Computed values

| Crystal | System | Functional | Remark | Result |
|---|---|---|---|---|
| 2 Cl at a regular Si–Si bond near the interface of SiO₂ on Si(001) [model 2] | distance from interface 1 into the Si: 1.9 Å | r²SCAN | one site in one model; one charge is only metastable; the defect moves or rebonds away from this site; its rebonding leaves an atom further out short of a bond; its depth differs with its charge; the same calculation in HSE06 missed its lab check | ε(+2/0) − E_VBM, Si -0.59 eV; ε(+1/0) − E_VBM, Si -0.71 eV |
| the reaction Ni(iPr-amd)2(g) + AlH3(N(CH3)3)(g) → NiAl(s) + 2 CH3CH(CH3)NC(CH3)NC(CH3)CH3(g) + N(CH3)3(g) + 5/2 H2(g) | iPr-amd: N,N'-diisopropylacetamidinate | RPBE//rev-vdW-DF2 | this method missed its lab check, putting depositions too far uphill | reaction energy (electronic) -1.39 eV; ΔG at 200 °C with each gas at 1 bar -4.31 eV; ΔG at 300 °C with each gas at 1 bar -4.83 eV; ΔG at 400 °C with each gas at 1 bar -5.36 eV |